Calculated properties

compound  space group  system  functional  remark  result
triclinic Y₅GaS₉(010) surface  P-1, #2  Y termination above Ga, from the bulk band edges  HSE  -  ionization energy 5.20 eV
anti-Ruddlesden-Popper Ba₄Sb₂O(001) surface  I4/mmm, #139  Ba termination above Sb, from the bulk band edges  HSE  -  ionization energy 3.71 eV
orthorhombic GaIrS(110) surface  Pmn2₁, #31  GaS termination above Ir  r²SCAN  -  surface energy 1.13 J/m2
hexagonal titanium(II) telluride (TiTe)  P6₃/mmc, #194  (10-10)-oriented surface, Te termination above 2 Ti  r²SCAN  -  moment within spheres of topmost atoms (Ti) 1.28 μB
bixbyite holmia(110) surface  -  HoO₂ termination above O, 2 Ho, O, HoO₂ and Ho₄O₆, from the bulk band edges  r²SCAN  4f levels left out  ionization energy 5.39 eV
trigonal BaCa₂Te₃(10-10) surface  P-3m1, #164  half a plane of BaTe termination above CaTe, from the bulk band edges  r²SCAN+rVV10  -  ionization energy 4.42 eV
monoclinic Er₃CoSi₃(001) surface  C2/m, #12  Si termination above Er  r²SCAN  -  work function 3.20 eV
orthorhombic SrCa₂Zn₄(001) surface  Immm, #71  Ca termination above Zn  r²SCAN  -  surface energy 0.52 J/m2